DFT results

formula; symmetry; functional; harmonic heat capacity per volume at 298 K by r2SCAN+U [MJ/(m³·K)]
Li2CoO3; C2/m; derived from harmonic phonons (r2SCAN+U, with PBEsol+U's Born charges); 3.69
iron(II) oxide (FeO); C2/c, monoclinic; derived from harmonic phonons (r2SCAN+U, with PBEsol+U's Born charges); 3.38
Li₂CuCoO₄; Imma, orthorhombic; derived from harmonic phonons (r2SCAN+U, with PBEsol+U's Born charges); 3.70
Ni4CoO5; I4/m; derived from harmonic phonons (r2SCAN+U, with PBEsol+U's Born charges); 3.63
Li2MnF6; P321; derived from harmonic phonons (r2SCAN+U, with PBEsol+U's Born charges); 3.21
La₇Mo₇O₃₀; R3̄, rhombohedral; derived from harmonic phonons (r2SCAN+U, with PBEsol+U's Born charges); 2.42